ωB97M-V//r²SCAN+rVV10 gives SiH2(NHtBu)2 adsorbed on Si0.5Ge0.5(100)-(2×1), with one H on each dimer atom (molecularly adsorbed at 0.41 per nm²) (remark: not checked against measurements; one random arrangement of the alloy) an E_ad (negative values indicate attraction to the surface) of -0.65 eV.
r2SCAN gives Ni on a lattice site in cubic molybdenum in Im-3m (remark: not checked against measurements) an E_sol(Ni) vs. bulk Ni of 0.99 eV.
r²SCAN+SOC + a Boltzmann size-effect model predicts that epsilon-InNi (orientation-averaged, single crystal, diffuse surface scattering (p = 0)) (remark: not checked against measurements; its bulk resistivity comes from a calculation that missed its lab check) has a 295 K resistivity of a 5 nm-thick film of 45.8 μΩ cm, a 295 K resistivity of a 10 nm-thick film of 32.4 μΩ cm, a 295 K resistivity of a 20 nm-thick film of 25.0 μΩ cm and a 295 K resistivity of a 50 nm-thick film of 20.1 μΩ cm.
HSE06 predicts that Al on Hf's site next to a vacancy of O in HfZrO4 in Pc (polar orthorhombic phase, Hf and Zr in alternate (001) planes, charge 0, spin 1/2, on the O site with 2 Hf and 2 Zr at a mean 2.19 Å, about C1 symmetry, nucleus: Zr with 6 O at 2.03 to 2.26 Å, 3.52 Å from the atom with the most spin) (remark: hardly checked against measurements for such a metal; much of the isotropic part may be the PAW potential's error; the isotropic part is numerically unsure by about 3 MHz; the orbital term is left out, and may be large; the isotropic part lacks core polarization) has an isotropic hyperfine parameter a for zirconium-91 of -60.1 MHz.
HSE06 predicts that an I dopant on a S site in 2H-tungsten disulfide (remark: this method missed its lab check) has a most positive stable charge of 1 e.
r²SCAN+rVV10//rev-vdW-DF2 gives the surface reaction CH3CH(CH3)NCHCNC(CH3)CH3(ads) + O(ads) → CH3CH(CH3)NCHCNC(CH2)CH3(ads) + OH(ads) on Ni(111) (remark: not checked against measurements; its magnetic state may differ from rev-vdW-DF2's) a reaction energy with each species adsorbed separately of 0.03 eV.
r²SCAN + transition-state theory with r²SCAN vibrations gives cubic rhodium aluminide in Pm-3m (stoichiometric composition) (remark: this method missed its lab check on diffusion in compounds; a lower path may exist) an Arrhenius activation energy of the mass-transport diffusion coefficient of complete formula units (not a tracer coefficient) at 300 °C of 3.98 eV, a log10 of the mass-transport (not tracer) diffusion coefficient of whole formula units in cm²/s at 100 °C of -55.7, a log10 of the mass-transport (not tracer) diffusion coefficient of whole formula units in cm²/s at 300 °C of -36.9, a log10 of the mass-transport (not tracer) diffusion coefficient of whole formula units in cm²/s at 400 °C of -31.7, a pre-exponential factor of the net-transport (non-tracer) diffusion coefficient of whole formula units of 0.01 cm²/s and a ΔV* for diffusion of whole formula units (net transport, not tracer) of 1.33 atomic volumes.
DD-PBE0 on HSE06 geometries gives an O self-interstitial neighboring an Al dopant on a Ga site in β-gallium oxide (charge +1, spin 1/2, on the Ga site with 6 O at a mean 2.00 Å, about C1 symmetry, nucleus: Ga with 6 O at 1.91 to 2.09 Å, 2.91 Å from the atom with the most spin) a ⁶⁹Ga quadrupole coupling constant of -14.0 MHz and a N↑ − N↓ in the atom's Voronoi cell of -0.002 electrons.
r2SCAN gives an O atom (bonded to 4 In; 3.24 Å from the defect) at an O vacancy holding one H (charge +1; as H on metal; the missing O was bonded to 2 In and 1 Zn; nearest metals In at 1.9 Å, In at 2.0 Å, In at 3.2 Å, Zn at 3.4 Å and In at 3.4 Å) in reduced-density amorphous InGaZnO4 (ρ = 5.53 g cm⁻³) (remark: such values missed their lab check; a learned potential made the glass; includes a lasting rearrangement of the glass) a ¹⁷O quadrupolar coupling constant C_Q of 2.15 MHz and a quadrupolar asymmetry parameter η_Q of 0.33.
r2SCAN gives nickel on a titanium site at a coherent twin boundary on (111) passing through the cation plane in cubic titanium nitride in Fm-3m a magnetic moment of Ni at the site nearest the fault plane of 0.86 μB.
LDA gives wurtzite GaN with Zn on 8.33% of the cation sites and Si on 8.33% of the cation sites ((0001) film at -2% biaxial strain, one quasi-random Ga40Zn4Si4N48 cell) (remark: not checked against measurements) a thickness coupling coefficient kt² of 0.7 %.
r²SCAN+rVV10 gives tricarbonyl(trimethylenemethane)ruthenium adsorbed on a full inhibitor layer of dichlorodimethylsilane (bound by SiMe2Cl2 + H* → SiC2H6Cl* + HCl; 2.6 per nm²) on amorphous Si3N4 film surface with NH2 and NH site densities of 4.3 and 4.3 nm⁻², respectively (lateral cell area: 1.16 nm²) (remark: not checked against measurements; one patch of a glass that a learned potential made; the slab has a lower form) an adsorption energy of the intact molecule, negative when bound of -0.55 eV.
r²SCAN+rVV10 predicts that CO adsorbed on an α-cristobalite SiO2(101) slab carrying 4.9 F per nm² (molecularly adsorbed at 0.61 per nm²) has a min. nonbonded d(C···Si), C in adsorbate, Si in surface of 3.64 angstrom and a largest change in d(C–O) from the free to the adsorbed molecule of -0.001 angstrom.
B2GP-PLYP-D3(BJ)//ωB97X-D3(BJ) predicts that the gas-phase ion-pair formation e⁻ + tBuCOOH → (CH3)2CC(O)OH⁺ (rearranged) + CH3⁻ + e⁻ (parent molecule: pivalic acid) (remark: not checked against measurements) has a thermodynamic threshold (T = 0 K) of 10.38 eV.
r²SCAN+rVV10 predicts that hydroxylated monoclinic HfO2(-111) (2.3 terminal OH and 2.3 bridging OH per nm²) with adsorbed TaF5 (molecularly adsorbed at 0.76 per nm²) (remark: partly dissociated, with a bond stretched by over 18%; distant slab atoms move, so it may depend on the cell's size; a bond of the surface opens) has a shortest F_ads–Hf_surf bond distance of 2.10 angstrom, a shortest Ta_ads–O_surf bond distance of 2.01 angstrom, a d_min(H···F) for O-H···F hydrogen bonds donated by the surface of 1.86 angstrom and a largest change in d(Ta–F) from the free to the adsorbed molecule of 0.352 angstrom.
ωB97M-V//ωB97X-D3(BJ) predicts that gaseous GeCl3(OEt) (name: trichloro(ethoxy)germane) (remark: not checked against measurements; the ion is at best metastable) has an ionization energy (adiabatic) of 10.06 eV.